HSE12s predicts that the (0001) trigonal Na₃InCl₆ surface (P3̄1c) (12.4 Å slab) has a calculated E_g of 5.55 eV.